DFT results

diamond cubic Si (Fd-3m), Fe on Si's site, in its lowest form at each charge
functional: HSE06 hybrid DFT
relaxation volume (charge -1, Fermi level at the valence band top): 3.2 Å³
relaxation volume (charge -1, Fermi level at the conduction band bottom): 6.1 Å³
slope of the formation energy with tensile biaxial strain in the (001) plane (charge -1, Fermi level at the valence band top): -25 meV/%
slope of the formation energy with tensile strain under uniaxial stress along [110] (charge -1, Fermi level at the valence band top): -12 meV/%

a free-standing (101) film of 12 cation layers cut from polar orthorhombic (Pca21) ZrO2, polar axis c, with 1 × (F⁻ added on the positive face and O replaced by F on the negative face) per 37 Å² cell
functional: r²SCAN+rVV10
remark: not checked against measurements; the k-mesh can miss a band edge
ionisation energy (polarization's positive face): 6.83 eV
ionisation energy (polarization's negative face): 7.37 eV
electron affinity (polarization's positive face): 2.71 eV
electron affinity (polarization's negative face): 3.25 eV
computed band gap (counting any surface states): 4.1 eV

amorphous mixed oxide of indium, gallium and zinc in the atomic proportions 1:3:6, Zn atom (bonded to 5 O at 1.95 to 2.36 Å), defect-free, quenched sample 2
functional: r²SCAN with semicore states
remark: such values missed their lab check; a learned potential made the glass
quadrupole coupling C_Q of ⁶⁷Zn: 19.5 MHz

a-SiO2 with an OH site density of 4.1 sites/nm², MoO2Cl2 adsorbed on a full inhibitor layer of tris(dimethylamino)(methyl)silane (bound by SiMe(NMe2)3 + H* → SiC5H15N2* + C2H7N; 1.4 per nm²), 1.45 nm² cell
functional: r²SCAN+rVV10
remark: one patch of a glass that a learned potential made; the slab has a lower form
shortest distance from the molecule's Mo to the surface's O: 2.50 Å
height of the precursor's Mo above the undisturbed layer's top heavy atom: -1.5 Å
net Bader charge of the adsorbed molecule: -0.06 e

amorphous form of InGaZnO4, In atom (neighbours O at 2.03, 2.09, 2.11, 2.22 and 2.26 Å; nearest metal Zn at 3.07 Å; 2.07 Å from the defect) at an O vacancy (charge +2; the missing O was bonded to 3 In; nearest metals In at 2.1 Å, In at 2.2 Å, In at 2.2 Å, Zn at 3.0 Å and In at 3.2 Å)
functional: HSE06 ΔSCF on r²SCAN geometries
remark: not checked against measurements; a learned potential made the glass; without the cell's charged background, about 0.2 eV higher per unit of positive charge
core-level In 3d binding-energy shift (relative to its element's mean in the defect-free film): 0.30 eV

bare NiAl(110), surface Al atom (bonded to 6 Ni and 3 Al, and to F of the adsorbate; 0.1 Å above the adsorbate-free surface's top heavy atom) beside reacted ClF3 (split into Cl (on Al and Ni) and 3 × F (on Al)), coverage 1.08 per nm²
functional: r²SCAN+rVV10
remark: other products may be lower
shortest bond length Al-Ni: 2.44 Å
longest bond length Al-Ni: 2.64 Å
shortest bond length Al-Al: 2.88 Å
longest bond length Al-Al: 2.98 Å
bond length Al-F (to the adsorbate): 1.84 Å

gaseous TiBr, name: titanium monobromide
functional: ωB97X-D3(BJ)
zero-point energy: 0.019 eV
harmonic wavenumber: 312 cm-1

scission of a ring bond in cyclo[C(C)CCHCHCHCH]*, yielding CCHCHCHCHCC*, on Mo(110)
functional: harmonic transition-state theory on optB88-vdW//rev-vdW-DF2
remark: the same calculation in rev-vdW-DF2 missed its lab check on barriers
log10 of the forward rate constant in s⁻¹ (200 °C): 3.3
log10 of the forward rate constant in s⁻¹ (300 °C): 5.1
log10 of the forward rate constant in s⁻¹ (400 °C): 6.3
log10 of the backward rate constant in s⁻¹ (300 °C): -1.5

SiO2 on Si(110), Si dangling bond (backed by three Si, a centre of the Pb family) near the interface, 0.9 Å into the Si from interface 1, total charge 0, reaction: Si• + NH3 → Si-NH2 + H
functional: r2SCAN meta-GGA
remark: one path at one site in one model; the released atom ends up bonded, not free; an end point may not be fully relaxed; more than one step, with one saddle converged; not checked against measurements
reverse barrier: 0.60 eV

Cu (Fm-3m), Ti-Cl pair (Ti on Cu's site and Cl on Cu's site), 108-site supercell, 4.58 Å apart, on lattice sites 4.37 Å apart, sharing 2 host neighbours
functional: r2SCAN meta-GGA
change in the relaxation volume on pairing: 0.1 Å³
largest displacement of a host atom: 0.11 Å
Bader charge of Ti: 1.39 e
shortest Ti-Cu distance: 2.55 Å
displacement of Ti off the lattice site: 0.02 Å
Bader charge of Cl: -0.61 e

pristine Ir(111), C atom (in CH3Ga; bonded to 3 H and Ga) of reacted GaMe3 (split into CH3Ga (on Ir) and 2 × CH3 (on Ir)), coverage 0.98 per nm²
functional: r²SCAN ΔSCF on r²SCAN+rVV10 geometries
remark: its lab check passed, but had no case like this; other products may be lower
core-level C 1s binding energy (from the Fermi level, calibrated to one measured line): 283.53 eV

Mo-substitutional Cr in freestanding ML 2H-MoS2
functional: HSE06 hybrid DFT
remark: a hybrid suits the metal reservoir poorly; a lower bound, as the guest's own compounds aren't counted; not checked against measurements
formation energy when neutral (Mo-rich, with Cr from bcc Cr): 1.83 eV
formation energy when neutral (S-rich, with Cr from bcc Cr): -1.09 eV

HF on the Si0.5Ge0.5(100) surface bearing OH on Si and H on Ge of every dimer in the alternate-side configuration, coverage 0.82 per nm², intact
functional: r²SCAN+rVV10
remark: not checked against measurements; one random arrangement of the alloy
adsorption energy (negative if bound): -0.72 eV

dissociation of SiI3OC(CH3)(CHC(CH3)(O))* into acac* and SiI3* on Si-terminated IrSi(011) (b < a < c setting), acac: acetylacetonate
functional: rev-vdW-DF2
remark: not checked against measurements; a lower, chelated state may have been missed
reaction energy (each species adsorbed separately): -1.00 eV

Hf2Ga3 (Fdd2), r2SCAN structure, axes c < a < b
functional: PBEsol + Boltzmann transport with a constant mean free path
remark: the same calculation in r2SCAN missed its lab check
ordinary weak-field Hall coefficient at 295 K (negative if electron-like) (field along a): 3.67 ×10⁻¹⁰ m³/C
ordinary weak-field Hall coefficient at 295 K (negative if electron-like) (field along b): 0.798 ×10⁻¹⁰ m³/C
ordinary weak-field Hall coefficient at 295 K (negative if electron-like) (field along c): 8.66 ×10⁻¹⁰ m³/C
ordinary weak-field Hall coefficient at 295 K (negative if electron-like) (averaged over directions): 4.38 ×10⁻¹⁰ m³/C

isolated system of one neutral sulfur atom and one neutral tantalum atom, lowest electronic state found, relative to the separate atoms
functional: scalar-relativistic ωB97M-V
remark: not checked against measurements; lacks spin-orbit coupling, which matters here
interaction energy (1.5 Å apart): 9.025 eV
interaction energy (1.6 Å apart): 3.078 eV
interaction energy (1.8 Å apart): -3.215 eV
interaction energy (2 Å apart): -5.263 eV

β-Si3N4, P_N, on the N site with 3 Si neighbours at a mean 1.74 Å, net spin 1 μB at charge -1 and 0 μB at charge -2, in a metastable form at charge -2
functional: DD-r²SCAN + one-dimensional multiphonon theory with HSE06 coupling
remark: one charge is never the lowest (negative U); such values missed their lab check badly, and real capture can be far faster
direct multiphonon capture cross-section at 300 K (electron capture at charge -1): 1e-17 cm²

gaseous WOS2⁺, doublet, rearranged, cation of: oxodisulfidotungsten
functional: ωB97X-D3(BJ)
Hirshfeld charge on the W atom: 0.97 e
Hirshfeld charge on the O atom: -0.20 e
Hirshfeld charge on each S atom: 0.11 e
Hirshfeld spin population on the W atom: 0.96
Hirshfeld spin population on the O atom: -0.03
Hirshfeld spin population on each S atom: 0.03

AlH2(N(CH3)2) surface species on Al/Co-terminated CoAl(110)
functional: rev-vdW-DF2
zero-point energy change on adsorption: 0 eV
net Bader charge on the adsorbate: 0.43 e
work function change on adsorption (one adsorbate per 0.91 nm²): -0.65 eV
highest harmonic wavenumber of the adsorbate: 2994 cm-1

a-HfO2 with an OH site density of 6.7 sites/nm², bis(cyclopentadienyl)dimethylhafnium adsorbed on a full inhibitor layer of bis(dimethylamino)dimethylsilane (bound by SiMe2(NMe2)2 + H* → SiC4H12N* + C2H7N; 1.7 per nm²), less one molecule per cell,, 1.19 nm² cell, gas at 10 Pa
functional: transition-state theory on rev-vdW-DF2//r²SCAN+rVV10
remark: not checked against measurements; one patch of a glass that a learned potential made; with estimated vibrations
log10 of the equilibrium fractional coverage by the intact molecule, ignoring reactions (250 °C): -5.1

reaction Sc(cyclo[C(CH2)CHCHCHCH])(MeCp)2* → Sc(MeCp)2* + cyclo[C(CH2)CHCHCHCH]* on Al/Sc-terminated Al3Sc(111)
functional: harmonic transition-state theory on RPBE//rev-vdW-DF2
remark: the path may rise further; the path may not begin at the reactant's pose; only an estimate, as no saddle converged
log10 of the backward rate constant in s⁻¹ (300 °C, per site at unit coverages): 8.1

CuBaP (P6_3/mmc), r2SCAN structure
functional: r²SCAN + Boltzmann transport with a constant mean free path
remark: this method missed its lab check; the mean Hall coefficient's sign depends on the scattering that is assumed; the bands' parts of the mean Hall coefficient nearly cancel, so unequal scattering could change even its sign; so anisotropic that a polycrystal's value can lie far from the mean
ordinary weak-field Hall coefficient at 295 K (negative if electron-like) (field along a): -45.8 ×10⁻¹⁰ m³/C
ordinary weak-field Hall coefficient at 295 K (negative if electron-like) (field along c): 31.1 ×10⁻¹⁰ m³/C
ordinary weak-field Hall coefficient at 295 K (negative if electron-like) (averaged over directions): -20.1 ×10⁻¹⁰ m³/C

Au2Sc (I4/mmm), r2SCAN structure
functional: r²SCAN + Boltzmann transport with a constant relaxation time
remark: this method missed its lab check on Hall coefficients for a constant mean free path; the mean Hall coefficient's sign depends on the scattering that is assumed
ordinary weak-field Hall coefficient at 295 K (negative if electron-like) (field along a): -3.50 ×10⁻¹⁰ m³/C
ordinary weak-field Hall coefficient at 295 K (negative if electron-like) (field along c): 1.55 ×10⁻¹⁰ m³/C
ordinary weak-field Hall coefficient at 295 K (negative if electron-like) (averaged over directions): -1.82 ×10⁻¹⁰ m³/C

bare Ru(0001) surface, reaction Hf(NMe2)4 → C8H23HfN4* + H* (by C-H scission; Hf(NMe2)4 = tetrakis(dimethylamido)hafnium) at a full inhibitor layer of pyridine (bound by pyridine → pyridine*; 2.5 per nm²), less one molecule per cell,, 1.57 nm² cell
functional: rev-vdW-DF2//r²SCAN+rVV10
remark: not checked against measurements; other bonds change too; the inhibitors move aside, over an unknown barrier
transition-state energy (relative to the separated reactants): -0.70 eV
activation barrier (from the adsorbed state): 0.30 eV
shift of the transition-state energy by the inhibitor (inhibited less uninhibited surface, each at its best site): 2.13 eV
reaction energy (from the separated reactants to the adsorbed products): -1.16 eV

In-Ga-O in the amorphous phase (In:Ga at. ratio 3:1), O atom (bonded to 4 In; 3.80 Å from the defect) at interstitial H (charge +1; as a hydroxyl; nearest metals In at 2.7 Å, In at 2.8 Å, In at 2.8 Å, Ga at 3.0 Å and In at 3.2 Å)
functional: r2SCAN meta-GGA
remark: not checked against measurements; a learned potential made the glass; includes a lasting rearrangement of the glass; without the cell's charged background, about 0.2 eV higher per unit of positive charge; with the core hole its sign may differ
initial-state O 1s binding-energy shift (relative to its element's mean in the defect-free film): -0.06 eV
initial-state O 1s binding-energy shift (relative to the same atom without the defect): -0.04 eV

[Ni(C3H3O4)(H2O)4]+ in water, octahedral, triplet, ligand bound by 2 carboxyl O, protonated at carboxyl O; ligand, in any protonation state: malonate
functional: B3LYP-D4/C-PCM with no outer waters
O-H bond length of the most positive H: 0.978 Å
zero-point energy: 433.8 kJ/mol
coordination number of Ni: 6

non-crystalline WO3 bearing 4.1 surface OH per nm² to mimic the native oxide of W metal in comparison with non-crystalline SiO2 bearing 4.1 surface OH per nm², initial uptake of tricarbonyl(trimethylenemethane)ruthenium after the inhibitor (dimethylamino)trimethylsilane (100 Pa; a layer with a one-molecule gap in each cell wherever it stays), precursor at 10 Pa
functional: transition-state theory on rev-vdW-DF2//r²SCAN+rVV10 (no better than guessing on published processes)
remark: this method missed its lab check on sticking probabilities; first steps on ideal surfaces, not a film's selectivity; one patch of a glass that a learned potential made; the reference surface relaxed to a lower form; the slab has a lower form; this approach missed its lab check on selectivity; uptake on SiO2 is rough; uptake on oxidised W is rough
log10 of the uptake rate on oxidised W over that on SiO2 (150 °C): 2.4

a-TiO2 (4.1 OH nm⁻²) with adsorbed Mo(CO)5 formed from Mo(CO)6 by release of CO, reaction Mo(CO)5* + H2 → Mo(CO)5(H2) (which leaves the surface), 1.46 nm² cell, gas at 10 Pa
functional: transition-state theory on ωB97M-V//r²SCAN+rVV10
remark: not checked against measurements; one patch of a glass that a learned potential made
Arrhenius activation energy of the reaction from the adsorbed state (250 °C): 0.72 eV
log10 of the rate constant of the reaction from the adsorbed state in s⁻¹ (250 °C): 4.5
log10 of the reverse rate constant in s⁻¹ (250 °C): 7.6
Arrhenius activation energy of desorption of the gaseous product (250 °C): 0.60 eV
log10 of the rate constant of desorption of the gaseous product in s⁻¹ (250 °C): 12.3
log10 of the reaction probability per collision (250 °C): -8.1

a-Al2O3 with an OH site density of 7.2 sites/nm², reaction O-H* + RuCpEt(CO)2 → O-Ru(C5H5)(CO)2* + C2H6 (RuCpEt(CO)2 = dicarbonyl(cyclopentadienyl)(ethyl)ruthenium), 1.11 nm² cell
functional: rev-vdW-DF2//r²SCAN+rVV10
remark: not checked against measurements; one patch of a glass that a learned potential made; the slab has a lower form
reaction energy (from the separated reactants to the adsorbed products): -0.79 eV
reaction energy (from the separated reactants to the separated products): -0.67 eV
desorption energy of the gaseous product: 0.12 eV

the intermediate in the aqueous cleavage of the Ga-N bond of [Ga(OH)3-NH2]⁻ (a cluster model of GaN in an alkali) by HCl, 3 further explicit waters, etchant at 1 mol/L, its parts already together, a path on which the metal first binds the new group; at this point: with the bond whole and a new group other than water on the metal
functional: ωB97M-V/SMD//B3LYP-D4
Ga-N Wiberg bond order (bond to the leaving group): 0.38
intrinsic atomic orbital charge on the central Ga: 1.18 e
intrinsic atomic orbital charge on the leaving N: -0.77 e
Ga-Cl Wiberg bond order (new bond): 0.52

amorphous mixed oxide of indium, gallium and zinc in the atomic proportions 4:2:3, O atom (bonded to 1 In, 2 Ga and 1 Zn; 3.43 Å from the defect) at interstitial H (charge -1; as H on metal; nearest metals Zn at 1.7 Å, Zn at 1.8 Å, In at 2.4 Å, In at 3.2 Å and Ga at 3.2 Å)
functional: HSE06 on r²SCAN geometries
remark: such values missed their lab check; a learned potential made the glass; usually not the lowest form at this charge; includes a lasting rearrangement of the glass
quadrupole coupling C_Q of ¹⁷O: 2.85 MHz

bare W(110) surface, reaction [S]* + Ru(EtCp)2 → EtCp* + [S]Ru(EtCp)* (Ru(EtCp)2 = bis(ethylcyclopentadienyl)ruthenium) at a full inhibitor layer of butanethiol (bound by BuSH → C4H9* + S* + ½ H2; 2.7 per nm²), 1.48 nm² cell
functional: rev-vdW-DF2//r²SCAN+rVV10
remark: not checked against measurements; a product has no bond to the surface, and might desorb; the separated products may be too high
reaction energy (from the separated reactants to the separated products): 6.19 eV